clean Pt(111), surface Pt atom (bonded to 9 Pt, and to Si of the adsorbate; 0.1 Å above the adsorbate-free surface's top heavy atom) beside reacted Si2H6 (split into 2 × SiH (on Pt) and 4 × H (on Pt)), coverage 0.94 per nm² by RPBE ΔSCF on r²SCAN+rVV10 geometries (remark: its lab check passed, but had no case like this; other products may be lower) → core-level Pt 4f7/2 binding energy (from the Fermi level, calibrated to one measured line) 71.42 eV, core-level Pt 4f7/2 binding-energy shift (relative to the substrate's own line) 0.36 eV